{"compound": "Ga vacancy near the interface of Al2O3 on GaN(0001)", "system": "4.2 Å into the GaN from interface 2, the N face, (000-1), of GaN against Al2O3, at a site bonded to 4 N, Fermi level at the VBM of GaN, against α-Ga", "method": "DFT (r2SCAN)", "remark": "one site in one model; a broken-symmetry spin state; not checked against measurements", "defect formation energy E_f for q = +1 [eV]": 7.37}